First-principles data

We ran hybrid DFT (HSE06) on a (111)-oriented surface of Cs2PoI6 [Fm-3m] (film thickness 20.3 Å) and found that its avg. NN distance r_NN is 3.251 Å, its separation of the film's two opposite outermost atomic planes is 17.38 Å and its shortest interatomic distance is 2.978 Å.

When a (010)-oriented surface of YPt2In [P2_1/m] (film thickness 6.5 Å) is calculated with DFT (r2SCAN), the avg. NN distance r_NN is 2.766 Å, the separation of the film's two opposite outermost atomic planes is 4.426 Å and the shortest interatomic distance is 2.709 Å.

When a (100)-oriented surface of Sc3SeS2 [Immm] (film thickness 5.5 Å) is calculated with DFT (r2SCAN), the avg. NN distance r_NN is 2.543 Å, the separation of the film's two opposite outermost atomic planes is 4.117 Å and the shortest interatomic distance is 2.433 Å.

When a (010) slab of TiMo3 (thickness ≈ 9 Å, indexed as {110} in the underlying cubic cell, Al substituted for the outermost Ti) is calculated with DFT (PBEsol), the avg. NN distance r_NN is 2.614 Å, the vertical distance between the top and bottom atoms is 6.561 Å and the distance from a substituted site to the nearest host atom in the film is 2.709 Å.

We ran DFT (PBEsol) on a (001)-oriented surface of LaZr2Sn [Cmcm] (film thickness 6.6 Å) and found that its avg. NN distance r_NN is 3.046 Å, its separation of the film's two opposite outermost atomic planes is 4.545 Å and its shortest interatomic distance is 2.939 Å.

We ran hybrid DFT (HSE06) on a (11-20)-oriented surface of BaCu2Se2 [P-3m1] (film thickness 6.3 Å) and found that its avg. NN distance r_NN is 2.582 Å, its separation of the film's two opposite outermost atomic planes is 4.625 Å and its shortest interatomic distance is 2.415 Å.

We ran DFT (r2SCAN) on a (100)-oriented surface of CaSc2Zn9 [C2/m] (film thickness 4.3 Å) and found that its avg. NN distance r_NN is 2.603 Å, its separation of the film's two opposite outermost atomic planes is 2.968 Å and its shortest interatomic distance is 2.476 Å.

When a (101)-oriented surface of ordered In0.5Ga0.5Te [I4/mcm] (film thickness 10.4 Å) is calculated with DFT (PBEsol), the avg. NN distance r_NN is 2.736 Å, the separation of the film's two opposite outermost atomic planes is 8.924 Å and the shortest interatomic distance is 2.494 Å.

We ran DFT (r2SCAN) on a (11-20)-oriented surface of LaPtAs [P-6m2] (film thickness 10.8 Å) and found that its avg. NN distance r_NN is 2.690 Å, its separation of the film's two opposite outermost atomic planes is 9.033 Å and its shortest interatomic distance is 2.491 Å.

We ran DFT (PBEsol) on a (110) slab of Au2AgZn (ca. 10 Å thick, outermost silver exchanged for indium) and found that its avg. NN distance r_NN is 2.718 Å, its vertical distance between the top and bottom atoms is 8.869 Å and its distance from a substituted site to the nearest host atom in the film is 2.926 Å.

When a (100)-oriented surface of Mg2ZnN2 [I4/mmm] (film thickness 4.7 Å) is calculated with DFT (r2SCAN), the avg. NN distance r_NN is 1.894 Å, the separation of the film's two opposite outermost atomic planes is 3.861 Å and the shortest interatomic distance is 1.806 Å.

We ran DFT (PBEsol) on a (100) slab of Y2NBi (~11 Å thick, indexed on the ordered crystal's axes, outermost Y replaced by Al) and found that its avg. NN distance r_NN is 2.365 Å, its vertical distance between the top and bottom atoms is 9.349 Å and its distance from a substituted site to the nearest host atom in the film is 1.921 Å.